Relaxed structures from a DFT study of a free-standing (100) film of 6 cation layers cut from α-PbO2-type (Pbcn) GeO2; indexed on a 4.3 × 5.3 × 4.8 Å cell, with 1 HF taken up on each face per 25 Å² cell

They can include metastable forms, forms that only their symmetry keeps from distorting, and reference structures, such as a clean host or a free molecule. Many lattices were held, and may come from another functional. Learned potentials proposed many of the starting structures, and made any amorphous part.

A film (2 F, 12 Ge, 2 H and 24 O atoms), relaxed in r2SCAN+rVV10:
40
Lattice="4.773 0 0 0 5.3237 0 0 0 27.1" pbc="T T F"
F 3.004 2.105 7.013
H 3.05 3.874 7.012
O 0.258 0.335 7.12
O 2.587 4.726 7.136
Ge 3.608 0.833 8.063
Ge 1.167 4.686 8.303
O 2.022 0.72 9.162
O 4.321 4.703 9.221
O 4.392 2.085 9.273
O 1.954 3.322 9.302
Ge 1.148 1.883 10.316
Ge 3.54 3.499 10.332
O 2.732 2.092 11.315
O 0.344 3.279 11.341
O 0.347 0.63 11.463
O 2.722 4.747 11.474
Ge 3.549 0.86 12.468
Ge 1.161 4.516 12.477
O 1.973 0.635 13.471
O 4.361 4.748 13.471
O 4.36 2.079 13.629
O 1.975 3.29 13.629
Ge 1.163 1.854 14.631
Ge 3.548 3.521 14.623
O 2.734 2.084 15.637
O 0.336 3.291 15.626
O 0.346 0.622 15.785
O 2.731 4.759 15.759
Ge 3.535 0.831 16.784
Ge 1.154 4.539 16.768
O 2.006 0.63 17.827
O 4.342 4.716 17.798
O 4.409 1.994 17.938
O 1.935 3.335 17.879
Ge 3.555 3.352 18.798
Ge 1.222 1.882 19.038
O 2.646 2.38 19.981
O 0.201 3.312 19.964
F 0.62 0.609 20.087
H 0.665 4.164 20.088

A film (2 F, 12 Ge, 2 H and 24 O atoms), relaxed in r2SCAN+rVV10:
40
Lattice="4.773 0 0 0 5.3237 0 0 0 27.8" pbc="T T F"
F 3.028 2.069 7.012
H 3.073 3.84 7.012
O 0.28 0.3 7.122
O 2.609 4.691 7.138
Ge 3.629 0.797 8.065
Ge 1.189 4.65 8.304
O 2.043 0.684 9.164
O 4.342 4.668 9.223
O 4.412 2.05 9.275
O 1.975 3.286 9.303
Ge 1.168 1.848 10.318
Ge 3.56 3.465 10.333
O 2.752 2.058 11.317
O 0.363 3.245 11.342
O 0.366 0.597 11.465
O 2.741 4.713 11.475
Ge 3.567 0.826 12.469
Ge 1.179 4.483 12.478
O 1.993 0.601 13.473
O 4.38 4.715 13.472
O 4.379 2.046 13.63
O 1.995 3.257 13.629
Ge 1.181 1.822 14.631
Ge 3.567 3.489 14.625
O 2.752 2.05 15.635
O 0.358 3.262 15.623
O 0.37 0.588 15.785
O 2.754 4.724 15.768
Ge 3.559 0.804 16.782
Ge 1.175 4.504 16.774
O 2.033 0.592 17.834
O 4.37 4.691 17.804
O 4.437 1.982 17.908
O 1.956 3.294 17.884
Ge 3.586 3.33 18.784
Ge 1.26 1.848 19.026
O 0.268 3.332 19.939
O 2.697 2.346 19.978
F 0.588 0.69 20.132
H 4.738 2.974 20.788
